Sr2YAg5Se6 [C2/m], start: r²SCAN, carriers: electrons
functional: G0W0 from r2SCAN
electron mass by G0W0, in the lightest direction: 0.16 mₑ
electron mass by G0W0, in the heaviest direction: 0.27 mₑ
assured density-of-states mass of the electrons by G0W0: 0.21 mₑ
complexity factor of the electrons by G0W0: 1
assured complexity factor of the electrons by G0W0: 1